Calculated properties

crystal  space group  case  theory  bulk modulus K [GPa]
Al4Pd5Y  P4/mmm  -  r²SCAN  148
RbBiSTe  R3m  -  SevenNet-0 (machine-learned potential)  27
Hf2Se10SnV2  P-3m1  -  LDA  41
P2Rh5Y2  P4/mmm  -  PET-OMat-S (machine-learned potential)  141
BrCa3Cl2P  P4/mmm  -  HSE  41
Mg2LaSbO6  R3  -  SevenNet-0 (machine-learned potential)  118
Ti3Mo5  P4/mmm  on the lattice of Ti3Co5  GGA-PBEsol  466
Al7Ti  Fm-3m  -  EAM (force field)  102
Al6LuY2Zn6  Fmmm  -  GGA-PBEsol  90
RuScTi  P-62m  -  PET-OMat-S (machine-learned potential)  120
AgScSe4Zn2  Pm  -  PET-OMat-S (machine-learned potential)  48
Ca2GeSnZn2  P-6m2  -  GGA-PBEsol  47